Calculated properties

clean Cu(111) surface, intact adsorbed HfBr4, at a coverage of 1.14/nm² | r²SCAN on r²SCAN+rVV10 geometries | work function (WF) of the surface with the adsorbed species 4.77 eV
Ru(0001)-(2×2) with 0.25 ML of O in hcp sites, intact adsorbed W(CO)6, at a coverage of 0.99/nm² | r²SCAN on r²SCAN+rVV10 geometries (remark: at best metastable, as a reacted form is lower) | work function (WF) of the surface with the adsorbed species 4.98 eV
Ir(111), with a quarter layer of O in fcc hollows (2×2), intact adsorbed SiH2, coverage 0.98 per nm² | r²SCAN on r²SCAN+rVV10 geometries (remark: at best metastable, as a reacted form is lower; a bond of the surface opens) | work function (WF) of the surface with the adsorbed species 5.66 eV
clean NiSi(010) (Pnma setting, b the shortest axis), reacted H2O2 (split into 2 × OH (on Si)), at a coverage of 0.89/nm² | r²SCAN on r²SCAN+rVV10 geometries (remark: the thin slab distorts; the surface is metastable, as it has a lower form; other products may be lower) | work function (WF) of the surface with the adsorbed species 4.63 eV
clean W(110) surface, reacted CO2 (split into CO (on W) and O (on W)), at a coverage of 0.88/nm² | r²SCAN on r²SCAN+rVV10 geometries (remark: other products may be lower) | work function (WF) of the surface with the adsorbed species 5.09 eV
bare C54-TiSi2(001), intact adsorbed Si2H6, coverage 0.64 per nm² | r²SCAN on r²SCAN+rVV10 geometries (remark: the thin slab distorts; the surface is metastable, as it has a lower form; partly dissociated, with a bond stretched by over 18%; at best metastable, as a reacted form is lower) | work function (WF) of the surface with the adsorbed species 4.03 eV
Mo(110) with one threefold-site O atom per two top-layer Mo atoms (2×1 periodicity), intact adsorbed Hf(NMe2)4, at a coverage of 0.89/nm² | r²SCAN on r²SCAN+rVV10 geometries (remark: partly dissociated, with a bond stretched by over 18%; at best metastable, as a reacted form is lower) | work function (WF) of the surface with the adsorbed species 3.70 eV
clean RuAl(110), reacted TaCl5 (split into Cl4Ta (on Al and Ru) and Cl (on Al and Ru)), at a coverage of 1.00/nm² | r²SCAN on r²SCAN+rVV10 geometries (remark: other products may be lower) | work function (WF) of the surface with the adsorbed species 5.09 eV
TiN(111), with a full layer of O in the places of the next N, and H on one O in three, intact adsorbed ZrCl4, coverage 1.08 per nm² | r²SCAN on r²SCAN+rVV10 geometries (remark: an idealized termination) | work function (WF) of the surface with the adsorbed species 5.60 eV
clean Co(0001) surface, adsorbed product of the step MoCl4* → MoCl3* + Cl* (earlier: MoCl5 dissociates at its bond to Cl), at a coverage of 1.19/nm² | r²SCAN on r²SCAN+rVV10 geometries (remark: the product may have lower forms) | work function (WF) of the surface with the adsorbed species 5.04 eV
clean Rh(111) surface, reacted AlCl3 (split into AlCl2 (on Rh) and Cl (on Rh)), at a coverage of 1.01/nm² | r²SCAN on r²SCAN+rVV10 geometries (remark: other products may be lower) | work function (WF) of the surface with the adsorbed species 5.53 eV
clean Al(111) surface, intact adsorbed acetic acid, at a coverage of 0.91/nm² | r²SCAN on r²SCAN+rVV10 geometries | work function (WF) of the surface with the adsorbed species 3.80 eV